DFT results

DFT-r2SCAN predicts that Y2V3Ni (C2) has a density of 5.67 g/cm3, an energy relative to the most stable decomposition products of 216 meV per atom, an E_coh of 4.40 eV atom⁻¹ and an electronic density of states at the Fermi level N(E_F) of 0.84 per eV per atom.

r2SCAN+U gives CuFeO2 (Pca2_1) a density of 4.41 g/cm3 and an energy relative to the most stable decomposition products of 133 meV per atom. When CuFeO2 (delafossite, R-3m) is measured, the density is 5.41 g/cm³.

r2SCAN+U+rVV10 predicts that Mg2O(SO4) (Pnma) has a density of 3.01 g/cm3.

DFT-r2SCAN predicts that GdHf4Fe5 (P4/mmm) has a density of 11.60 g/cm3, an energy relative to the most stable decomposition products of 182 meV per atom, an E_coh of 5.29 eV atom⁻¹ and an electronic density of states at the Fermi level N(E_F) of 0.46 per eV per atom.

DFT-r2SCAN gives Cs4NaPbNS3 (C2/m) a density of 3.67 g/cm3, an energy relative to the most stable decomposition products of 119 meV per atom and an E_coh of 2.95 eV atom⁻¹.

r2SCAN+rVV10 gives FeAs (I4/mmm) a density of 5.79 g/cm3, an E_coh of 3.90 eV atom⁻¹ and an electronic density of states at the Fermi level N(E_F) of 0.485 per eV per atom. Experimentally, FeAs (Pnma) has a density of 7.83 g/cm³ (298 K).

DFT-r2SCAN gives ZrTi2Fe2Rh3Sn3 (P3m1) a density of 8.73 g/cm3, an energy relative to the most stable decomposition products of 28 meV per atom, an E_coh of 5.17 eV atom⁻¹ and an electronic density of states at the Fermi level N(E_F) of 0.40 per eV per atom.

DFT (LDA) predicts that FePdAl2 (Fm-3m) has a density of 7.29 g/cm3, an energy relative to the most stable decomposition products of 85 meV per atom and an electronic density of states at the Fermi level N(E_F) of 0.52 per eV per atom.

r2SCAN+rVV10 gives YMg2O2(PO4) (C2/c) a density of 3.67 g/cm3 and an E_coh of 6.00 eV atom⁻¹.

r2SCAN+rVV10 gives AuSnBO4 (P1) a density of 7.77 g/cm3, an energy relative to the most stable decomposition products of 99 meV per atom, an E_coh of 5.25 eV atom⁻¹ and an electronic density of states at the Fermi level N(E_F) of 0.08 per eV per atom.

r2SCAN+U predicts that MnTiIrO6 (P312) has a density of 6.87 g/cm3, an energy relative to the most stable decomposition products of 119 meV per atom and an electronic density of states at the Fermi level N(E_F) of 0.16 per eV per atom.

r2SCAN+U predicts that CaNiSi2O6 clinopyroxene has a density of 3.81 g/cm3 and an energy relative to the most stable decomposition products of -15 meV per atom.

DFT-r2SCAN gives delta′-NbN (P6_3/mmc) a density of 8.33 g/cm3, an E_coh of 6.92 eV atom⁻¹ and an electronic density of states at the Fermi level N(E_F) of 0.172 per eV per atom. In experiments on NbN (NaCl type, Fm-3m), the cohesive energy is 7.49 eV per atom. In experiments on NbN (phase not stated), the density is 8470 kg/m³.

r2SCAN+rVV10 gives LaGaTe3 (P-1) a density of 6.21 g/cm3, an energy relative to the most stable decomposition products of 50 meV per atom, an E_coh of 4.06 eV atom⁻¹ and an electronic density of states at the Fermi level N(E_F) of 0.07 per eV per atom. When LaGaTe3 (hexagonal) is measured, the density is 6.41 g/cm³ (X-ray density).

DFT-r2SCAN predicts that Cs3Ag3Bi2 (I-43m) has a density of 5.97 g/cm3, an energy relative to the most stable decomposition products of 152 meV per atom and an E_coh of 2.10 eV atom⁻¹.

DFT-r2SCAN gives Th2MnCoC2H2 (P4_2/mnm) a density of 9.65 g/cm3, an E_coh of 5.32 eV atom⁻¹ and an electronic density of states at the Fermi level N(E_F) of 0.249 per eV per atom.

r2SCAN+U predicts that NiSc3O6 (R-3) has a density of 4.27 g/cm3 and an energy relative to the most stable decomposition products of 31 meV per atom.

r2SCAN+rVV10 gives Al3Si4Sb3 (P1) (no spin) a density of 3.59 g/cm3 and an E_coh of 3.96 eV atom⁻¹.

r2SCAN+rVV10 gives NiCoMnMo4B7N7SeS7Br3Cl3 (P3) a density of 3.96 g/cm3, an energy relative to the most stable decomposition products of 23 meV per atom and an E_coh of 5.37 eV atom⁻¹.

r2SCAN+rVV10 gives Ge2SiP4 (P-3m1) a density of 3.61 g/cm3, an energy relative to the most stable decomposition products of 140 meV per atom, an E_coh of 3.82 eV atom⁻¹ and an electronic density of states at the Fermi level N(E_F) of 0.06 per eV per atom.

DFT-r2SCAN predicts that V8GaC4 (C2/m) has a density of 6.03 g/cm3, an energy relative to the most stable decomposition products of 41 meV per atom, an E_coh of 5.97 eV atom⁻¹ and an electronic density of states at the Fermi level N(E_F) of 0.69 per eV per atom.

DFT-r2SCAN gives W3N5 (C2) a density of 9.38 g/cm3, an energy relative to the most stable decomposition products of 193 meV per atom and an E_coh of 6.32 eV atom⁻¹. Measurements on W0.6N (alloy, δ_H^IV, P63) find a density of 10.63 g/cm³ (film, X-ray density from approximate composition).

DFT-r2SCAN predicts that V3Cr3Ge2 (R3m) has a density of 7.03 g/cm3, an E_coh of 4.22 eV atom⁻¹ and an electronic density of states at the Fermi level N(E_F) of 0.327 per eV per atom.

DFT-r2SCAN predicts that La2Co3Ru (C2/m) has a density of 8.72 g/cm3, an energy relative to the most stable decomposition products of 151 meV per atom, an E_coh of 4.73 eV atom⁻¹ and an electronic density of states at the Fermi level N(E_F) of 0.74 per eV per atom.